First-principles data

Ba₂In₂O₅ [#123], germanium at the indium position, 25% Ge doping
functional: DFT-HSE06
theoretical energy of the lowest unoccupied state relative to the highest occupied state: 0.000 eV

cubic ScN
functional: rMS-RPBEl
average DOS within approximately ±0.4 eV of the Fermi level: 0.023 states/eV per atom

Co₃Pt₄Ni₂, thin (100)-oriented layer, ~8 Å thick, indexed on the ordered crystal's axes, outermost Pt replaced by Pd
functional: DFT-r2SCAN
WF: 4.33 eV

Cs₂K₂OsO₄ [#12]
functional: DFT-HSE06
net magnetic moment μ: 0.22 μ_B/atom

(10-10) Y₆MnSn₂ surface [#189], 14.0 Å thin film
functional: optB88-vdW
remark: doubtful: it includes the strain energy of another functional's geometry
surface energy per unit area: 1.19 J/m2

ZnIn4P4S [R3m]
functional: PET-OMAD-S (machine-learned potential)
remark: without LO-TO splitting
highest-frequency Γ mode without LO–TO splitting: 352 cm^-1

(1 1 0) La₂RhPdGe₄ surface [#38], 4.6 Å thin film
functional: DFT-HSE06
remark: doubtful: it includes the strain energy of another functional's geometry
surface energy per unit area: 1.21 J/m2

(0 0 1) Ir₅Rh₄ surface [#139], 3.8 Å thin film
functional: r²SCAN+SOC
WF: 5.33 eV

(1 1 0) ordered NbW₀.₅Mo₀.₅ surface [#225], 9.0 Å thin film
functional: DFT-HSE06
average DOS within approximately ±0.2 eV of the Fermi level: 0.597 states/eV per atom

(0 1 0) CdZn₂O₃ surface [#9], 10.1 Å thin film
functional: DFT-r2SCAN
surface energy per unit area: 1.05 J/m2

Mg₃Zr [#123], neutral vacancy on the magnesium sublattice (next to 12 Mg), supercell size: 48 atoms, chemical potential limit: Zr-rich
functional: DFT-r2SCAN
ΔE_f: 1.14 eV

BaSi₂ [#191], chromium at the silicon position, substitution level 1/24
functional: PBEsol+DMFT
max. long-lived d moment (PM state): 4.352 μ_B
max. instantaneous d moment: 4.434 μ_B

Cs2SrMgBi2 [P-4m2]
functional: DFT-HSE06
theoretical largest energy gap near the Fermi level: 1.067 eV
theoretical energy of the lowest unoccupied state relative to the highest occupied state: 1.067 eV

(1 0 1) La₂Ta₂O₅Se₂ surface [#139], 8.0 Å thin film
functional: DFT-HSE06
electron affinity: 4.68 eV

Sr4SbP2 [I-42d], As substituting for Sb, 1 in 4
functional: DFT-PBEsol
average DOS within approximately ±0.4 eV of the Fermi level: 0.765 states/eV per atom

ZrSeTe, freestanding sheet
functional: HSE12
remark: doubtful
electron affinity: 4.63 eV

(11-20) ordered Ga₀.₅Al₀.₅P surface [#166], 9.6 Å thin film
functional: DFT (LDA)
remark: doubtful: it includes the strain energy of another functional's geometry
surface energy per unit area: 1.06 J/m2

Ni₂CuAl₃ [#123], gold at the copper position, substitution level 1/4
functional: BLYP
average DOS within approximately ±0.4 eV of the Fermi level: 0.292 states/eV per atom

MoCrC₂ [#164]
functional: vdW-DF3-opt1
average DOS within approximately ±0.4 eV of the Fermi level: 0.506 states/eV per atom

V₄Pd [#69]
functional: DFT-PBEsol
remark: without LO-TO splitting
highest-frequency Γ mode without LO–TO splitting: 269 cm^-1

PbTiO₃ [#12]
functional: DFT-PBEsol
formation enthalpy: -2.33 eV/atom
experiment: PbTiO3 (P4mm): formation enthalpy -1195 kJ/mol, or -2.4765 eV/atom (298 K)

Y5Rh2Au [Fmmm]
functional: DFT-r2SCAN
average DOS within approximately ±0.4 eV of the Fermi level: 0.814 states/eV per atom

Y₃Au₅ [#189]
functional: DFT-r2SCAN
formation enthalpy: -0.89 eV/atom

purple plague (AuAl₂), copper at the aluminum position, substitution level 1/32
functional: DFT-r2SCAN
remark: doubtful
ΔE_sub: 1.09 eV